crystal, symmetry, system, method, IP [eV]
MgGaO(BO₃), "Pnma, no. 62", "(001) face, top layer half a layer of O, then Ga, from the bulk band edges", r2SCAN meta-GGA, 7.96